DFT results

r2SCAN+U run on GaCoPr₂O₆ (No. 148), temperature: 300 finished: lattice thermal conductivity along the c axis at 300 K (BTE, r2SCAN+U) = 3.76 W m⁻¹ K⁻¹